DFT results

Formula	Case	Theory	Remark	Result
(101) surface of α-cristobalite SiO$_2$ with a single-silanol density of 4.9 nm⁻²	N atom (in a molecule with no bond to the surface; bonded to 2 H and C; accepting an H bond from O, donating an H bond to O) of intact adsorbed tBuNH2, surface coverage 0.61 nm⁻²	PBEsol ΔSCF on r2SCAN+rVV10 geometries	its lab check passed, but had no case like this	N 1s core ionization energy (relative to the vacuum level of the surface with no adsorbate, calibrated using one experimental peak) 405.02 eV
hydroxylated m-ZrO$_2$($\bar{1}$11) slab with 4.5 bridge-bonded OH per nm² of surface	N atom (bonded to 3 H, and to Zr of the surface; donating an H bond to O) of intact adsorbed NH3, surface coverage 0.75 nm⁻²	HSE06 ΔSCF on r2SCAN+rVV10 geometries	its lab check passed, but had no case like this; a bond of the surface opens	N 1s core ionization energy (relative to the vacuum level of the surface with no adsorbate, calibrated using one experimental peak) 404.40 eV
hydroxylated m-HfO$_2$($\bar{1}$11) slab with 2.3 singly coordinated and 2.3 bridge-bonded OH groups per nm² of surface	N atom (in C8H19N2OW; bonded to C and W, and to Hf of the surface) of the adsorbed product of the step O-W(NtBu)2(NMe2)* + H2O → O-W(NtBu)2(OH)* + HNMe2 (earlier: W(NtBu)2(NMe2)2 binds at O-H and loses NMe2 as HNMe2), surface coverage 0.76 nm⁻²	r2SCAN ΔSCF on r2SCAN+rVV10 geometries	its lab check passed, but had no case like this; the product may have lower forms	N 1s core ionization energy (relative to the vacuum level of the surface with no adsorbate, calibrated using one experimental peak) 402.24 eV
hydroxylated β-Ga2O3(010), with 5.8 terminal OH and 5.8 bridging OH per nm²	N atom (in C11H25HfN3; bonded to H, 2 C and Hf) of reacted HfCp(NMe2)3 (turned into C11H25HfN3 (with H2 from the slab, on O)), coverage 0.73 per nm²	PBEsol ΔSCF on r2SCAN+rVV10 geometries	its lab check passed, but had no case like this; other products may be lower	N 1s core ionization energy (relative to the vacuum level of the surface with no adsorbate, calibrated using one experimental peak) 405.64 eV
β-Si3N4(0001) with 6.0 OH and 6.0 NH per nm²	surface N atom (bonded to 2 H and 2 Si; donating 2 H bonds to O; 1.3 Å below the adsorbate-free surface's top heavy atom) beside intact adsorbed AlMe2Cl, coverage 0.67 per nm²	r2SCAN ΔSCF on r2SCAN+rVV10 geometries	its lab check passed, but had no case like this; the surface is metastable, as it has a lower form; a bond of the surface opens	N 1s core ionization energy (relative to the vacuum level of the surface with no adsorbate, calibrated using one experimental peak) 405.34 eV; binding energy offset of the nitrogen 1s photoemission peak from the substrate's own peak 2.51 eV; initial-state N 1s chemical shift referenced to the substrate signal 1.87 eV; final-state term of ΔE$_B$(N 1s) relative to the substrate peak 0.64 eV
Mo(110)/m-HfO$_2$(010)/Mo(110) MIM structure with 5.6 added oxygen atoms per nm²	added N atom (bonded to 2 Mo at 1.90 to 2.54 Å and 2 Hf at 2.09 to 2.16 Å; 1.7 Å into the monoclinic HfO2(010) from the electrode's outer plane) at N on O's site (1.7 Å into the monoclinic HfO2(010) from the electrode's outer plane) in a stack	LAK ΔSCF on r2SCAN geometries	atoms' shifts narrowly missed their lab check; one small model of the interface; the oxide's binding energies are probably too high	Fermi-level-referenced N 1s binding energy (calibrated with one measured line) 395.76 eV
hydroxylated hexagonal La$_2$O$_3$(0001) (10.0 OH/nm²)	N atom (in C7H11NZr; bonded to 2 C and Zr; accepting an H bond from O) of the adsorbed product of the step O-H* + O-Zr(C5H5)(NMe2)2* → (O)2Zr(C5H5)(NMe2)* + HNMe2 (earlier: ZrCp(NMe2)3 binds at O-H and loses NMe2 as HNMe2), surface coverage 0.83 nm⁻²	HSE06 ΔSCF on r2SCAN+rVV10 geometries	its lab check passed, but had no case like this; one of several forms of this termination; the surface is metastable, as it has a lower form; the product may have lower forms; a little less sure, as it converged slowly	N 1s core ionization energy (relative to the vacuum level of the surface with no adsorbate, calibrated using one experimental peak) 401.01 eV
bare GaN(10-10)	surface N atom (bonded to 3 Ga, and to C of the adsorbate; 0.3 Å below the adsorbate-free surface's top heavy atom) beside intact adsorbed CO2, coverage 1.01 per nm²	HSE06 ΔSCF on r2SCAN+rVV10 geometries	its lab check passed, but had no case like this	N 1s core ionization energy (relative to the vacuum level of the surface with no adsorbate, calibrated using one experimental peak) 402.74 eV; binding energy offset of the nitrogen 1s photoemission peak from the substrate's own peak 0.95 eV